When SrFeIrO₅ in P1̄ is calculated with r2SCAN+U, the volume is 13.1 Å³ per atom.
When CsK2PuF6 in R3 is calculated with r2SCAN+U, the energy above hull is 49 meV/atom and the density is 4.24 g/cm³.
We ran r2SCAN+rVV10 on Mg₄Bi₃ in I4̄3d and found that its mean Bader charge (Mg) is 1.52 e and its mean Bader charge (Bi) is -2.03 e.
We ran DFT (r2SCAN) on La₆CoIrAu₂ in P2₁/c and found that its mean Bader basin volume (La) is 27.2 Å³, its mean Bader basin volume (Co) is 25.7 Å³, its mean Bader basin volume (Ir) is 33.4 Å³ and its mean Bader basin volume (Au) is 38.8 Å³.
We ran DFT (r2SCAN) on PdAu₂Zn₄ in Cmmm and found that its bulk modulus is 121 GPa.
When Ti₃Ru₂Pd in P4/mmm is calculated with DFT (r2SCAN), the energy of formation is -0.70 eV per atom.
In the lab, HgSe (zincblende, F-43m) shows a bulk modulus of 50 GPa. We ran r2SCAN+rVV10 on HgSe in Pnma and found that its gap slope with pressure is 32.1 meV/GPa, its theoretical gap slope with log volume is -0.75 eV, its theoretical least direct gap slope with log volume is -0.75 eV and its hydrostatic bulk modulus is 23.2 GPa.
When RbK2Sn2Br7 in Imm2 is calculated with r2SCAN + SOC, the valence spin splitting is 16 meV and the conduction spin splitting is 40 meV.
We ran r2SCAN+rVV10 on KZnPuS₃ in Cmcm and found that its electron density of states mass is 4.7 m_e, its effective density of conduction states at 300 K is 2.6e+20 per cm³, its distance to the next conduction band of its spin is 0.10 eV, its distance to the conduction bottom of the other spin is 1.14 eV, its hole mass is 1.6 m_e and its hole density of states mass is 2.1 m_e.
When C₁₆H₃₂CoN₆O₁₄ in P1̄ is calculated with r2SCAN+rVV10, the volume is 8.6 Å³ per atom.
When LiGdCu₂F₈ in I222 is calculated with r2SCAN shifted to the HSE06 gap, the refractive index at 589 nm (along a) is 1.51, the refractive index at 589 nm (along b) is 1.51 and the refractive index at 589 nm (along c) is 1.54.
We ran r2SCAN+U on Ba₂GdMoO₆ in C2/m and found that its net moment is 0.00 μB per atom.
When Hf₄GaAl in P4/mcc is calculated with DFT (r2SCAN), the nearest neighbours (Al–Al) is 2.63 Å, the nearest neighbours (Ga–Ga) is 2.63 Å and the nearest neighbours (Hf–Ga) is 2.86 Å.
We ran hybrid DFT (HSE06) on Rb₂U₃IrO₁₂ in R3̄m and found that its sizes of the largest moments within atomic spheres (Ir) is 0.49 μB.
When Pt3Al2 in P-3m1 is calculated with DFT (r2SCAN), the volume is 15.5 Å³ per atom.
We ran DFT (r2SCAN) on NaTlTeCl₆ in P3̄1c and found that its r2SCAN gap without the coupling is 2.64 eV.